First-principles data

- Mo in Im-3m, no. 229, Mo interstitial at the 1/2⟨111⟩ 71° mixed dislocation, dislocation with b = 1/2⟨111⟩ lying along ⟨111⟩ in the (110) slip plane, defect–image distance 8.1 Å along the line: PBEsol separation between the most favourable binding site and the centre of the dislocation core 1.7 Å, excess Voronoi volume of its most stable site in the clean dislocation core 10.6 %
- SiC in P63mc, no. 186, Si vacancy at the C core of the basal 90° Shockley partial, 4H polytype, Burgers vector 1/3⟨1-100⟩, line along ⟨11-20⟩, glide plane (0001), core structure: glide set, with the single-period reconstruction, one defect per 12.3 Å of line: r2SCAN (remark: a neighbour fills the vacancy at the core or in the bulk) distance of the lowest-energy site from the dislocation core centre, charge state 0 0.8 Å, ΔV/V (Voronoi) of its most favorable site in the clean core (q = 0) 2.1 %
- Si in Fd-3m, no. 227, V_Si at the interstitial-type Frank partial, Burgers vector 1/3⟨111⟩, line along ⟨110⟩, fault plane (111), core structure: 5/7 ring, with every atom fourfold, one defect per 15.4 Å of line: r2SCAN distance of the lowest-energy site from the dislocation core centre, charge state 0 1.2 Å
- AlN in P63mc, Al vacancy at the threading mixed (a+c) dislocation, Burgers vector 1/3⟨11-23⟩, line along [0001], glide plane (1-100), lowest core structure found, one defect per 10.0 Å of line: r2SCAN distance of the lowest-energy site from the dislocation core centre, charge state -1 4.1 Å, ΔV/V (Voronoi) of its most favorable site in the clean core (q = -1) 6.3 %
- Ta in Im-3m, no. 229, V_Ta at a screw dislocation with Burgers vector 1/2⟨111⟩, slip vector 1/2⟨111⟩, line sense along ⟨111⟩, one defect per 8.5 Å of dislocation length: PBEsol separation between the most favourable binding site and the centre of the dislocation core 2.9 Å, excess Voronoi volume of its most stable site in the clean dislocation core 0.6 %